Within r2SCAN+rVV10, Mg2IrGa (P63/mmc) is found to have a magnetic moment per atom of 0.00 μ_B/atom.

Within r2SCAN, Sn₂CuPtLiNa (No. 14) is found to have a magnetic moment per atom of 0.00 μ_B/atom.